We ran hybrid DFT (HSE06) on SrB$_4$O$_7$(100) surface in Pmn2$_1$ (outermost layer B, subsurface 2 O, from the bulk band edges) and found that its ionization energy is 9.12 eV.
When AlYO$_3$(001) surface in Pnma (outermost layer 2 O, subsurface O, from the bulk band edges) is calculated with DFT (r2SCAN), the ionization energy is 6.81 eV.
We ran r2SCAN+rVV10 on SnGa$_4$Ba$_4$Se$_{12}$(100) surface in P$\bar{4}$2$_1$c (outermost layer Se, subsurface Ga and BaSe, from the bulk band edges) and found that its ionization energy is 5.40 eV.
When Sc$_3$YO$_6$(110) surface in Ia$\bar{3}$ (outermost layer O, subsurface ScO, O and 2 Y, from the bulk band edges) is calculated with hybrid DFT (HSE06), the ionization energy is 5.88 eV.